a-InGaZnO$_4$ (low density, 5.53 g/cc), Zn atom (neighbours O at 1.84, 1.95, 2.06 and 2.15 Å; nearest metal Zn at 2.70 Å), non-defective cell, melt-quench realization 3 by r2SCAN ΔSCF (remark: not checked against measurements; a learned potential made the glass) → core-electron binding energy shift ΔCEBE of Zn 2p from the Zn mean in the defect-free film 0.17 eV